crystal  system  functional  remark  ΔE_B(Zn 1s, initial state) with respect to the pristine-film Zn average [eV]  initial-state Zn 1s core-level binding energy shift relative to the same atom in the defect-free structure [eV]
amorphous oxide with a metal composition of In:Ga:Zn = 1:1:4  Zn atom (bonded to 4 O; 3.97 Å from the defect) at an O vacancy holding two H (charge 0; as two H on metals; the missing O was bonded to 4 Zn; nearest metals Zn at 1.9 Å, Zn at 2.0 Å, Zn at 2.1 Å, Zn at 2.1 Å and Zn at 3.7 Å)  DFT (r2SCAN)  not checked against measurements; a learned potential made the glass; includes a lasting rearrangement of the glass; with the core hole its sign may differ  -0.11  0.13
amorphous InGaZnO4 of low density (4.75 g/cm³)  Zn atom (bonded to 4 O; 3.24 Å from the defect) at interstitial H (charge -1; as H on metal; nearest metals In at 1.7 Å, Zn at 3.2 Å, Ga at 3.4 Å, Ga at 3.7 Å and Zn at 3.8 Å)  DFT (r2SCAN)  not checked against measurements; a learned potential made the glass; usually not the lowest form at this charge; without the cell's charged background, about 0.2 eV higher per unit of positive charge; with the core hole its sign may differ  -0.10  0.08
amorphous oxide with a metal composition of In:Ga:Zn = 5:1:6  Zn atom (bonded to 4 O and 1 H; to 4 O without the defect; 1.77 Å from the defect) at interstitial H (charge -1; as H on metal; nearest metals Zn at 1.7 Å, Zn at 1.7 Å, Zn at 1.8 Å, In at 2.9 Å and Zn at 3.3 Å)  DFT (r2SCAN)  not checked against measurements; a learned potential made the glass; usually not the lowest form at this charge; includes a lasting rearrangement of the glass; without the cell's charged background, about 0.2 eV higher per unit of positive charge; with the core hole its sign may differ  0.34  0.34
amorphous In-Zn-O with In:Zn = 1:3  Zn atom (bonded to 4 O; 3.64 Å from the defect) at an O vacancy (charge 0; the missing O was bonded to 2 In and 2 Zn; nearest metals In at 1.4 Å, Zn at 2.1 Å, In at 2.7 Å, Zn at 3.2 Å and Zn at 3.3 Å)  DFT (r2SCAN)  not checked against measurements; a learned potential made the glass; includes a lasting rearrangement of the glass; with the core hole its sign may differ  0.42  -0.01